| crystal | space group | system | functional | result |
|---|---|---|---|---|
| KNaCdSnS4 | I-4 | - | r2SCAN | formation energy -1.0 eV per atom |
| cubic Li2MgSi | F-43m | Ni substituting for Li (next to 4 Li and 4 Si), 1/32 substitution | r2SCAN | mean distance from the doped site to its 8 nearest neighbours 2.508 Å; change in volume per atom 0.069 % |